First-principles data

Within RPBE//r2SCAN+rVV10, the reaction Sn* + 4 F* + Si(CH3)3(OCH3)(g) → Sn vacancy + SnF3(OCH3)(g) + SiF(CH3)3(g) at a top Sn atom (originally bonded to 5 O and 1 F) on fluorinated rutile SnO2(110), with 9.3 F per nm² (1.29 nm² cell) (remark: r2SCAN+rVV10 missed its lab check on which materials etch; its electronic state is in doubt; sensitive to the slab's thickness) is found to have an energy of the overall reaction per atom removed of 2.31 eV.
Within ωB97M-V/SMD//B3LYP-D4, the cleavage of the Si–O bond by HF in water for the Si(OH)F<sub>2</sub>-OSiH<sub>3</sub> cluster model of SiO<sub>2</sub> (associative attack at 1 molar etchant, with 3 more water molecules included explicitly) (remark: this method missed its lab check) is found to have a relative Gibbs energy of the pre-reactive complex (25 °C, separated reactants as zero) of 20.4 kJ mol⁻¹, a ΔG<sub>TS1</sub> vs. isolated reactants (Si–F bond making plus 2 H transfers, T = 25 °C) of 35.2 kJ mol⁻¹, a G<sub>rel</sub> of the 1st intermediate (adduct, T = 25 °C, referenced to separated reactants) of 10.4 kJ mol⁻¹, a Gibbs free energy of the second intermediate (adduct) relative to the separated reactants at 25 °C of 27.6 kJ mol⁻¹, a ΔG(separated reactants → Si-O cleavage TS3) at 25 °C of 28.3 kJ mol⁻¹ and a ΔG<sub>PC</sub> relative to isolated reactants (T = 25 °C) of 22.3 kJ mol⁻¹.
water attack facilitated by HF(aq) on the SiN_x model cluster Si(NH<sub>2</sub>)<sub>3</sub>-NH<sub>2</sub> with rupture of the Si–N bond (associative attack at 1 molar etchant, with 3 more water molecules included explicitly) was studied in ωB97M-V/C-PCM//B3LYP-D4 (remark: this method missed its lab check; the change with temperature is unreliable; ωB97M-V's Si-N barriers are far below those from measured etch rates), where its log10 of the pseudo-first-order Eyring rate constant per bond in s⁻¹ at 80 °C and 1 mol/L etchant equals 2.7.
A Sn-for-C substitution in 3C-SiC (charge-neutral) was studied in DFT-HSE06, where its separation between the tin atom and each of its 4 nearest silicon atoms equals 2.27 angstrom and its harmonic tin–silicon stretch constant for the 4 closest silicon atoms equals 18.7 eV/Å².
Within PBEsol on rescaled r2SCAN geometries, an unsupported (001) film with a thickness of 1.07 nm, made of TiSi<sub>2</sub> (Fddd) (a < b < c setting, 5 atomic planes, ordered H adatoms on the top face, coverage 5.1 nm⁻²) (remark: not checked against measurements) is found to have a hydrogen adsorption energy ΔE<sub>ads</sub> per adatom (referenced to ½ H<sub>2</sub>, negative if favorable, without zero-point correction) of -0.25 eV.
substoichiometric polar Pca2_1 HfO<sub>2</sub> with uncompensated oxygen vacancies occupying 6.25% of the O sublattice (stress-free Hf<sub>32</sub>O<sub>60</sub> supercell, uniform ferroelectric switching through the tetragonal phase) was studied in DFT (LDA) (remark: not checked against measurements), where its barrier height for polarization switching equals 68.5 meV per formula unit, its energy of the switched state relative to the initial state, with the dopant sites unchanged equals 0.2 meV per formula unit and its ferroelectric polarization P<sub>s</sub> along c, half of the total reversal 2P_s equals 60.0 μC/cm2.
CH3C(C)CHC(C)CH2 adsorbed on Ru(0001) precovered with 3.9 O per nm² (1.02 nm² cell) was studied in rev-vdW-DF2, where its minimum adsorbate–surface C–Ru distance equals 1.95 angstrom and its longest intra-adsorbate C-C bond length equals 1.50 angstrom.
A surface W atom (bonded to 10 W, and to N of the adsorbate; level with the adsorbate-free surface's top heavy atom; one of 4 alike) beside reacted NO (split into N (on W) and O (on W)) on bare (110)-oriented tungsten surface (at a coverage of 0.88/nm²) was studied in r2SCAN+rVV10 (remark: other products may be lower), where its shortest W-W bond distance equals 2.70 angstrom, its maximum bond distance r<sub>max</sub>(W–W) equals 3.20 angstrom and its surface–adsorbate W–N bond length equals 1.95 angstrom.
Within ωB97M-V//r2SCAN+rVV10, bis(ethylcyclopentadienyl)ruthenium adsorbed on a full inhibitor layer of trimethoxy(propyl)silane (bound by Si(nPr)(OMe)3 + H* → SiC5H13O2* + CH4O; 2.5 per nm²) on non-crystalline HfO<sub>2</sub> with 6.7 surface OH groups per square nanometer (A = 1.19 nm² per cell) (remark: not checked against measurements; one patch of a glass that a learned potential made) is found to have a molecular E<sub>ads</sub>, negative for exothermic adsorption of -0.89 eV.
an isolated system of one neutral strontium atom and one neutral gold atom (most stable electronic state found, E = 0 for the dissociated atoms) was studied in scalar-relativistic LDA (remark: not checked against measurements), where its potential energy of interaction with the atoms 1.4 Å apart equals 40.42 eV, its potential energy of interaction with the atoms 1.5 Å apart equals 25.75 eV, its potential energy of interaction with the atoms 1.6 Å apart equals 16.03 eV, its potential energy of interaction with the atoms 1.8 Å apart equals 5.286 eV, its potential energy of interaction with the atoms 2 Å apart equals 0.434 eV and its potential energy of interaction with the atoms 2.2 Å apart equals -1.795 eV.
Within DFT-HSE06, Si_2O≡Si dangling bond near the interface in Si(001)/SiO<sub>2</sub>/HfO<sub>2</sub> (0.6 Å into the Si from interface 1, the upper (001) face of Si against SiO2, total charge 0, reaction: Si• + H2S → Si-SH + H) (remark: one path at one site in one model; the released atom ends up bonded, not free; not checked against measurements) is found to have an energy of the reaction-path starting point relative to the neutral dangling bond and H<sub>2</sub>S at infinite separation of 1.00 eV and a relative energy of the final state (zero: separated neutral dangling bond and H<sub>2</sub>S gas molecule) of -0.01 eV.
Within LAK + Landauer transport, the Ni-on-Al substitutional defect at a CsCl-type NiAl Σ5 (310)[001] symmetric tilt CSL boundary (boundary loaded with 3.86 solute atoms per nm²) (remark: the same calculation in r2SCAN missed its lab check on pure metals' clean boundaries; may not be converged) is found to have a change in specific resistance relative to the clean grain boundary of 0.006 fΩ m², a resistance-area product of 0.601 fΩ m², an average electron reflection coefficient of 37.5 % and a specific Landauer conductance (per unit area) of 0.6239 ×10¹⁵ S/m².
the aqueous cleavage of the Ge-O bond of Ge(OH)3-OH by HF (3 further explicit waters, etchant at 1 mol/L, associative path) was studied in ωB97M-V/SMD//B3LYP-D4 (remark: this method missed its lab check), where its E<sub>elec</sub>(TS3, Ge–O cleavage) − ΣE_elec(isolated reactants) equals -46.1 kJ mol⁻¹ and its E<sub>elec</sub>(PC) rel. to isolated reactants equals -59.4 kJ mol⁻¹.
Within ωB97M-V//ωB97X-D3(BJ), gaseous SiMeCl2 (name: dichloro(methyl)silicon) (remark: not checked against measurements) is found to have a vertical ionization energy of 8.33 eV, an adiabatic ionization potential of 7.13 eV, a vertical EA of 1.35 eV and a vertical detachment energy of the anion of 3.00 eV.
the intermediate in the aqueous cleavage of the Hf-O bond of Hf(OH)3-OAl(OH)2(H2O) (a cluster model of doped or mixed HfO2) by HF (3 further explicit waters, etchant at 1 mol/L, a path on which the metal first binds the new group; at this point: with the bond whole and a new group other than water on the metal) was studied in B3LYP-D4/C-PCM, where its d(Hf–O) for the bond to the leaving group equals 2.215 angstrom, its new-bond length d(Hf–F) equals 1.989 angstrom and its entering group–reaction centre–leaving group bond angle equals 90 °.
Within transition-state theory on ωB97M-V//r2SCAN+rVV10, the reaction O-H* + O-ZnEt* → (O)2Zn* + C2H6 (later ligand exchange; following O-H* + ZnEt2 → O-ZnEt* + C2H6; the grafted Zn is bonded to one O and two OH of the surface) on (0001)-oriented α-Al<sub>2</sub>O<sub>3</sub> with a hydroxylated surface, 15.3 bridge-bonded OH per nm² (A = 1.37 nm² per surface cell) (remark: r2SCAN+rVV10 missed its lab check on barriers) is found to have a log10 k (k in s⁻¹) at 100 °C of -5.9, a log10 k (k in s⁻¹) at 200 °C of -2.0, a log10 k (k in s⁻¹) at 300 °C of 0.6 and a log10 k (k in s⁻¹) at 400 °C of 2.4.
Within r2SCAN ΔSCF on r2SCAN+rVV10 geometries, a C atom (in C2H5; bonded to 2 H and C, and to Ir of the surface) of reacted ZnEt2 (split into C2H5Zn (on Ir) and C2H5 (on Ir)) on bare (111)-oriented iridium surface (at a coverage of 0.98/nm²) (remark: its lab check passed, but had no case like this; other products may be lower) is found to have a C 1s binding energy (referenced to the Fermi level, calibrated to one measured line) of 282.85 eV.
Within PBEsol + Boltzmann transport with a constant mean free path, LaRhGe<sub>3</sub> (I4mm) (r2SCAN-optimized geometry) (remark: the same calculation in r2SCAN missed its lab check) is found to have an effective carrier density derived from the magnitude of the averaged Hall coefficient at 295 K of 3.01 ×10²² cm⁻³ and a 295 K Hall mobility per nm of MFP of 1.07 cm2/V·s.
Within non-spin-polarized r2SCAN+rVV10//rev-vdW-DF2 in VASP, splitting of CCHCHCHCHCO* into co-products CHCHCHCHC* and CO* on the (111) face of rhodium (remark: the same calculation in rev-vdW-DF2 missed its lab check; these minima needn't be the lowest) is found to have a forward activation energy from the local minimum immediately preceding the transition state of 0.236 eV and a reverse activation energy relative to the adjacent product-side local minimum of 1.561 eV.
An O atom (bonded to 2 Ga and 1 Zn; 2.63 Å from the defect) at an O vacancy holding one H (charge -1; as H on metal; the missing O was bonded to 3 Ga; nearest metals Ga at 1.6 Å, Ga at 1.8 Å, Ga at 2.1 Å, Ga at 3.4 Å and Ga at 3.4 Å) in amorphous Ga-Zn oxide (Ga:Zn = 5:1) was studied in DFT-r2SCAN (remark: such values missed their lab check; a learned potential made the glass; metals trap two of the electrons, and in HSE06 such forms are almost never as stable as charge +1), where its ¹⁷O NMR quadrupolar coupling parameter C_Q equals 4.31 MHz and its electric-field-gradient (EFG) asymmetry η equals 0.16.
Within rev-vdW-DF2//r2SCAN+rVV10, the etch step NF3(g) → F (on 1 Re) + NF2 (on 1 Re) (NF3 breaking its N-F bond) on uncovered Re(0001) surface (surface area of 1.05 nm² per cell) (remark: not checked against measurements) is found to have an activation energy E<sub>a</sub>, referenced to the adsorbed state of -0.02 eV, a TS energy relative to separated reactants of -0.45 eV, a reverse activation energy of 2.40 eV and an effective barrier, defined as the largest rise from any state to a later state of 0.00 eV.
Within CCSD(T)//ωB97X-D3(BJ), the gas-phase ligand-exchange reaction CoCl<sub>2</sub> + AlH<sub>3</sub> → CoHCl + AlH<sub>2</sub>Cl (remark: not checked against measurements) is found to have a reaction enthalpy ΔH<sub>r</sub> (298 K) of -7.1 kJ mol⁻¹.
Within RPBE on r2SCAN geometries, slip by 1/6[11-2] on the (111) plane in Cu (Fm-3m) (remark: not checked against measurements) is found to have an unstable stacking energy, atoms relaxed only perpendicular to the fault plane of 153 mJ/m² and a generalised stacking fault energy at complete slip, with relaxation restricted to the normal direction of 38.2 mJ/m².
A B-for-Al substitution in AlAs (charge-neutral) was studied in DFT-r2SCAN, where its separation between the boron atom and each of its 4 nearest arsenic atoms equals 2.18 angstrom and its harmonic boron–arsenic stretch constant for the 4 closest arsenic atoms equals 4.1 eV/Å².
the reaction of adsorbed TiCl<sub>4</sub> with adsorbed H to give adsorbed TiCl<sub>3</sub> and adsorbed HCl on Al-terminated γ-TiAl(110) was studied in rev-vdW-DF2 (remark: this method missed its lab check), where its E<sub>TS</sub> − E<sub>IS</sub>, with the reactants adsorbed separately as the initial state equals 2.27 eV.
H-phase Ti<sub>2</sub>AlN was studied in r2SCAN with spin–orbit coupling (remark: not checked against measurements), where its ballistic conductance per unit area across the (0001) plane equals 0.474 ×10¹⁵ S/m², its ballistic conductance per unit area across the (10-10) plane equals 0.523 ×10¹⁵ S/m², its ballistic conductance per unit area across the (11-20) plane equals 0.524 ×10¹⁵ S/m², its ballistic conductance per unit area across the (10-11) plane equals 0.536 ×10¹⁵ S/m² and its average Sharvin conductance per unit area over all plane orientations equals 0.542 ×10¹⁵ S/m².
Within r2SCAN+rVV10, the originally adsorbate-free (101) facet of anatase TiO<sub>2</sub> after an uptake of 2.6 HCl per nm² (surface area of 1.16 nm² per cell) is found to have a Q<sub>Bader</sub> (mean) of added H bound to 1 O of 0.63 e and a mean H-O bond length for added H bonded to 1 O of 0.966 angstrom.
the surface reaction cyclo[CH(SiH<sub>3</sub>)CHCHCHCH](ads) → Cp(ads) + SiH<sub>3</sub>(ads) on Si-terminated hexagonal MoSi<sub>2</sub>(10-11) was studied in rev-vdW-DF2 (remark: the surface itself rearranges), where its stretched Si-C bond length in the TS geometry (bond breaking) equals 2.38 angstrom, its imaginary frequency of the transition state (magnitude, rigid slab) equals 316 cm^-1, its q<sub>Bader</sub>(ads) at the TS equals -0.93 e and its ZPE correction to the forward barrier equals -0.10 eV.
An O atom (bonded to 2 In and 1 Ga; 3.24 Å from the defect) at interstitial H (charge -1; as H on metal; nearest metals Ga at 1.8 Å, Zn at 1.9 Å, In at 2.0 Å, Ga at 3.3 Å and Zn at 3.7 Å) in non-crystalline In–Ga–Zn oxide with [In]:[Ga]:[Zn] = 2:2:1 was studied in DFT-r2SCAN (remark: not checked against measurements; a learned potential made the glass; usually not the lowest form at this charge; without the cell's charged background, about 0.2 eV higher per unit of positive charge; with the core hole its sign may differ), where its initial-state O 1s core-level binding energy shift relative to the O average in the defect-free film equals -0.68 eV and its defect-induced initial-state shift in the O 1s binding energy of the same atom equals -0.03 eV.
Within transition-state theory on HSE06-D3(BJ)//r2SCAN+rVV10, the reaction N-H* + Ru(EtCp)(NC4H4) → N-Ru(EtCp)* + pyrrole (Ru(EtCp)(NC4H4) = (ethylcyclopentadienyl)(pyrrolyl)ruthenium) at a full inhibitor layer of acetylacetone (enol) (bound by Hacac + NH2* → C5H7O2* + NH3; 3.4 per nm²) on a-Si<sub>3</sub>N<sub>4</sub> surface bearing 4.3 NH<sub>2</sub> groups and 4.3 NH groups per nm² (1.16 nm² supercell, gas pressure 10 Pa) (remark: not checked against measurements; from a constrained structure, not a true saddle; its edge-sharing tetrahedra may be unusually reactive; one patch of a glass that a learned potential made; the final products' energy is unknown; the slab has a lower form; with estimated vibrations) is found to have a log10(net TOF / s⁻¹) at 150 °C, without competing reactions of -64.9, a log10(net TOF / s⁻¹) at 250 °C, without competing reactions of -52.9 and a log10(net TOF / s⁻¹) at 350 °C, without competing reactions of -44.7.
The etch step (*O)3Si(OCH3) + H2O(g) → (*O)2Si(OCH3)(OH) + *OH (H2O breaking the Si-O back bond) on (101) surface of α-cristobalite SiO<sub>2</sub> with a single-silanol density of 4.9 nm⁻² (simulation cell of 1.63 nm²) was studied in RPBE//r2SCAN+rVV10 (remark: r2SCAN+rVV10 missed its lab check on barriers), where its forward barrier from the adsorbed state equals 1.93 eV, its barrier height relative to the separated reactants equals 1.57 eV and its reverse activation energy equals 0.31 eV.
the first intermediate in the aqueous cleavage of the Si-Si bond of Si(OSiH3)(SiH3)(OH)-SiH3 (a cluster model of silicon with oxygen) by water (3 further explicit waters, in pure water, associative path; at this point: adduct) was studied in ωB97M-V/SMD//B3LYP-D4, where its Si(central)–Si(leaving) Wiberg index equals 0.90, its net atomic charge of the silicon centre from intrinsic atomic orbitals equals 1.11 e and its IAO charge q(Si) of the leaving atom equals 0.29 e.